DFT results

amorphous InGaZnO_x (In/Ga/Zn molar ratio 2/2/1), O atom (bonded to 2 In and 1 Ga at 1.84 to 2.22 Å), defect-free, melt-quenched sample 6 | HSE06 on r2SCAN geometries (remark: such values missed their lab check; a learned potential made the glass) | electric quadrupole coupling constant C_Q of the O-17 nucleus 5.21 MHz
low-density amorphous InGaZnO$_{4}$ (4.75 g/cm³), O atom (bonded to 1 In and 2 Ga; 3.48 Å from the defect) at interstitial H (charge -1; as a hydroxyl; nearest metals Ga at 2.4 Å, In at 2.5 Å, In at 2.6 Å, In at 2.8 Å and Ga at 3.0 Å) | DFT-r2SCAN (remark: such values missed their lab check; a learned potential made the glass; it may ionize in a larger cell; metals trap two of the electrons, and in HSE06 such forms are almost never as stable as charge +1) | electric quadrupole coupling constant C_Q of the O-17 nucleus 4.40 MHz | asymmetry η$_{Q}$ of the quadrupole coupling tensor 0.52
amorphous In-Ga-Zn oxide (In:Ga:Zn = 4:2:3), O atom (bonded to 1 In, 1 Ga and 1 Zn; 3.18 Å from the defect) at an O vacancy holding one H (charge +1; as H on metal; the missing O was bonded to 1 In, 1 Ga and 2 Zn; nearest metals Zn at 1.9 Å, Zn at 2.0 Å, Ga at 2.9 Å, Ga at 3.0 Å and In at 3.7 Å) | DFT-r2SCAN (remark: such values missed their lab check; a learned potential made the glass; includes a lasting rearrangement of the glass) | electric quadrupole coupling constant C_Q of the O-17 nucleus 5.83 MHz | asymmetry η$_{Q}$ of the quadrupole coupling tensor 0.26
amorphous InGaZnO_x (In/Ga/Zn molar ratio 1/4/1), O atom (bonded to 3 Ga; 2.98 Å from the defect) at an O vacancy (charge +2; the missing O was bonded to 3 Ga; nearest metals Ga at 1.8 Å, Ga at 2.1 Å, Ga at 2.3 Å, In at 2.8 Å and Ga at 3.3 Å) | HSE06 on r2SCAN geometries (remark: such values missed their lab check; a learned potential made the glass; includes a lasting rearrangement of the glass) | electric quadrupole coupling constant C_Q of the O-17 nucleus 6.23 MHz
non-crystalline In-Zn oxide of metal composition In:Zn = 1:1, O atom (bonded to 2 In and 1 Zn; to 2 In and 2 Zn without the defect; 2.68 Å from the defect) at an O vacancy (charge 0; the missing O was bonded to 1 In and 3 Zn; nearest metals In at 1.7 Å, Zn at 1.7 Å, Zn at 1.7 Å, Zn at 2.6 Å and Zn at 3.3 Å) | DFT-r2SCAN (remark: such values missed their lab check; a learned potential made the glass) | electric quadrupole coupling constant C_Q of the O-17 nucleus 3.90 MHz | asymmetry η$_{Q}$ of the quadrupole coupling tensor 0.04
amorphous InGaZnO_x (In/Ga/Zn molar ratio 5/1/3), O atom (bonded to 4 In; 3.61 Å from the defect) at interstitial H (charge -1; as a hydroxyl; nearest metals Zn at 2.7 Å, In at 2.8 Å, In at 2.8 Å, In at 2.8 Å and Zn at 2.9 Å) | HSE06 on r2SCAN geometries (remark: such values missed their lab check; a learned potential made the glass; it may ionize in a larger cell; metals trap two of the electrons, and in HSE06 such forms are almost never as stable as charge +1; includes a lasting rearrangement of the glass) | electric quadrupole coupling constant C_Q of the O-17 nucleus 2.03 MHz
amorphous InGaZnO_x (In/Ga/Zn molar ratio 10/1/1), O atom (bonded to 3 In at 2.10 to 2.15 Å) (the higher in coupling of 2 such), defect-free, melt-quenched sample 2 | r2SCAN with semicore states (remark: such values missed their lab check; a learned potential made the glass) | electric quadrupole coupling constant C_Q of the O-17 nucleus 4.90 MHz
amorphous InGaZnO_x (In/Ga/Zn molar ratio 1/1/2), O atom (bonded to 1 In and 3 Zn; 3.00 Å from the defect) at interstitial H (charge -1; as H on metal; nearest metals In at 1.8 Å, In at 1.9 Å, Zn at 2.2 Å, Zn at 2.9 Å and Zn at 3.2 Å) | HSE06 on r2SCAN geometries (remark: such values missed their lab check; a learned potential made the glass; usually not the lowest form at this charge; includes a lasting rearrangement of the glass; the sign means little, as η is near 1) | electric quadrupole coupling constant C_Q of the O-17 nucleus 1.91 MHz
amorphous In-Ga oxide (In:Ga = 1:2), O atom (bonded to 2 In and 1 Ga; 3.77 Å from the defect) at an O vacancy (charge +2; the missing O was bonded to 1 In and 2 Ga; nearest metals Ga at 1.7 Å, Ga at 1.9 Å, In at 2.2 Å, In at 3.2 Å and Ga at 3.5 Å) | HSE06 on r2SCAN geometries (remark: such values missed their lab check; a learned potential made the glass; the sign means little, as η is near 1) | electric quadrupole coupling constant C_Q of the O-17 nucleus 4.43 MHz
amorphous-phase Ga$_{2}$O$_{3}$, O atom (neighbours Ga at 1.83 Å (which has 4 O), Ga at 1.92 Å (5 O), Ga at 1.99 Å (3 O); 3.23 Å from the defect) at an O vacancy (charge 0; the missing O was bonded to 3 Ga; nearest metals Ga at 1.6 Å, Ga at 1.6 Å, Ga at 3.0 Å, Ga at 3.1 Å and Ga at 3.8 Å) | LAK on r2SCAN geometries (remark: such values missed their lab check; a learned potential made the glass) | electric quadrupole coupling constant C_Q of the O-17 nucleus 6.05 MHz | asymmetry η$_{Q}$ of the quadrupole coupling tensor 0.08
amorphous InGaZnO_x (In/Ga/Zn molar ratio 1/1/4), O atom (bonded to 4 Zn; 3.06 Å from the defect) at an O vacancy holding two H (charge +2; as one H on metal and a hydroxyl; the missing O was bonded to 1 Ga and 2 Zn; nearest metals Ga at 1.8 Å, Zn at 1.9 Å, Zn at 2.9 Å, Ga at 3.3 Å and Zn at 3.4 Å) | HSE06 on r2SCAN geometries (remark: such values missed their lab check; a learned potential made the glass) | electric quadrupole coupling constant C_Q of the O-17 nucleus -2.64 MHz
non-crystalline In-Zn oxide of metal composition In:Zn = 1:2, O atom (bonded to 2 In and 2 Zn; 3.73 Å from the defect) at an O vacancy holding one H (charge -1; as H on metal; the missing O was bonded to 4 In; nearest metals In at 1.9 Å, In at 2.2 Å, In at 2.3 Å, In at 2.7 Å and Zn at 2.9 Å) | HSE06 on r2SCAN geometries (remark: such values missed their lab check; a learned potential made the glass; it may ionize in a larger cell; metals trap two of the electrons, and in HSE06 such forms are almost never as stable as charge +1) | electric quadrupole coupling constant C_Q of the O-17 nucleus 2.13 MHz